formula & case & method & remark & outward normal displacement of Al at t = 4.5 fs [Å] & outward normal displacement of Al at t = 9.26 fs [Å] & outward normal displacement of Al at t = 13.56 fs [Å] & outward normal displacement of Al at t = 19.34 fs [Å] & outward normal displacement of Al at t = 26.11 fs [Å] & outward normal displacement of Al at t = 32.48 fs [Å] \\
\hline
amorphous Al2O3 with fluorine, reconstructed & recoil ejection of Al from the surface, Al kicked along the outward surface normal with 20.64 eV, bonded by 3 Al-O and 1 Al-F bonds, 2.74 Å beneath the topmost atom, 1.11 nm² supercell, T = 0 K, single trajectory & r2SCAN molecular dynamics & a learned potential made the glass & 0.54 & 1.08 & 1.52 & 2.05 & 2.59 & 3.03 \\